1. Ni3MnO4 (nickel manganese oxide) (I4/mmm, No. 139), double counting: following, kelvin: 600: PBEsol+DMFT at 600 K, paramagnetic paramagnet's gap by DMFT 3.6 eV, paramagnet's largest lasting local moment along one axis by DMFT 4.8 μB, largest instantaneous local moment along one axis by DMFT 4.82 μB
2. BaMgSe2 (R-3m): r²SCANh theoretical band gap 2.74 eV
3. Ta3ReNi2Si3 (tantalum rhenium nickel silicide) (Amm2, No. 38): r2SCAN (remark: the magnetic order is undecided) net magnetic moment 0.03 μB per atom
4. RbY2F7 (rubidium yttrium fluoride) (Fd-3m, No. 227): PBE density 3.85 g/cm³, energy above competing phases 32 meV/atom, cohesive energy 5.58 eV/atom
5. Dy5Rh6Sn18 (F-43m): r2SCAN volume 23.3 Å³ per atom
6. NaPbF3 (sodium lead fluoride) (Cmcm, No. 63): r2SCAN density 6.38 g/cm³, energy above competing phases 26 meV/atom, cohesive energy 3.99 eV/atom
7. zuktamrurite (FeP2): evGW0 theoretical band gap 0.50 eV [observed: band gap = 0.4 eV (C18)]
8. ordered PdTe0.5Se1.5 (P1, No. 1): r²SCAN+rVV10 density 6.89 g/cm³, energy above competing phases 30 meV/atom, cohesive energy 3.55 eV/atom
9. NbVCl6 (Fdd2): PBE volume 25.4 Å³ per atom
10. hexagonal SrAl2O4 (P6322, No. 182): r2SCAN formation energy -3.29 eV per atom [observed: SrAl2O4 (α, P21): formation enthalpy = -2338.9 kJ/mol (298 K)]
11. Cs3BaF5 (P2/m): r2SCAN formation energy -3.22 eV per atom
12. LiMo2O4 (P-1): r²SCAN+rVV10 bulk modulus 97 GPa
13. intermetallic VCo (P4/mmm, No. 123): PBE volume 11.7 Å³ per atom
14. ThTaN3 (Pm-3m): r2SCAN density 11.42 g/cm³, cohesive energy 7.14 eV/atom
15. IrSeI (F-43m): r²SCAN+D4 volume 26.8 Å³ per atom
16. SrIr2As2 (I4/mmm): r2SCAN shear modulus 30 GPa, Young's modulus 82 GPa